Computed values

formula	symmetry	system	method	remark	result
Ta2V3Mo	R-3m	-	HSE06 hybrid DFT	doubtful: it includes the strain energy of another functional's geometry	formation enthalpy -0.24 eV/atom
MnPt7Ge2	I4/mmm, #139	-	DFT (PBEsol)	-	electronic density of states near the Fermi level (within about 0.2 eV) 0.510 states/eV per atom; DOS spin polarization near E_F 4.71 %; G_H 61.90 GPa; isotropic Young's modulus in the Voigt–Reuss–Hill (VRH) scheme 169.5 GPa; elastic modulus C11 287.1 GPa; elastic modulus C12 190.1 GPa
HfPo	Fm-3m, #225	(001) face, 5.9 Å film	PBEsol+SOC	doubtful	electronic density of states near the Fermi level (within about 0.2 eV) 0.963 states/eV per atom
Ag2MnSbSe4	Pmn21	-	DFT (PBEsol)	-	formation enthalpy -0.11 eV/atom
TaRhP	Pnma, #62	(010) face, 7.5 Å film	DFT (PBEsol)	-	electron work function 4.66 eV
NbVMo2Se6Te2	Imm2	-	rev-vdW-DF2	-	formation enthalpy -0.62 eV/atom
AgAlS2	Pna2_1, #33	Se-for-S substitution (site 2 of 2), 1 in 16	r2SCAN meta-GGA	-	ΔE_sub 0.41 eV
Fe3N2	Pnma, #62	(001) face, 22.0 Å film	AM05	-	calculated bandgap energy 0.00 eV
MnFe3PdNi	Pm, #6	Co-for-Pd substitution, 1 in 6	DFT-LDA	doubtful: a reported test of magnetic order or of stability may not show what is said of it	cell spin magnetic moment 73.47 Bohr magnetons; maximum atom-resolved spin moment 3.008 Bohr magnetons
Mg3Au2In	P4/mmm, #123	(110) face, 9.4 Å film	DFT (PBEsol)	-	surface energy γ 0.83 J m-2
Ca9Bi3N2	P-3m1, #164	neutral C interstitial defect, 28-atom cell	r2SCAN meta-GGA	-	largest displacement magnitude among host-lattice atoms 0.130 angstrom
Y3Ir2NiAl3	P-62m, #189	(10-10) face, 6.0 Å film	DFT (PBEsol)	-	electronic density of states near the Fermi level (within about 0.2 eV) 0.713 states/eV per atom